Calculations on Ga2Al3N3P2 (space group R3m, No. 160) (at p = 5 GPa) with DFT-PBEsol yield a min. optical phonon freq. at Γ (imag. as negative) of 57.86 cm-1. With DFT-PBEsol, we obtain for Cd3Zn2Sn (space group P4/mmm) a min. optical phonon freq. at Γ (imag. as negative) of -28.98 cm-1.